First-principles data

Within GGA-PBEsol, tetragonal NiAu2Zn intermetallic [P4/mmm] (remark: without LO-TO splitting) is found to have a highest Γ-point phonon frequency of 206 cm-1.